Simulation summary

formula  space group  method  m*<sub>DOS</sub> (electrons) [m₀]  effective density of states at the conduction band edge at room temperature [cm^-3]  E<sub>CB2</sub> − E<sub>CB1</sub> [eV]  valence-band hole effective mass [m₀]  effective hole mass for density of states calculations [m₀]  effective density of states at the valence band edge at room temperature [cm^-3]
NASICON-type lithium titanium phosphate  -  r²SCAN  15  1.5e+21  0.00  2.0  2.4  9.3e+19
MgGaAlSe<sub>4</sub>  I-4, #82  r²SCAN+rVV10  0.25  3.2e+18  0.54  1.6  8.3  6e+20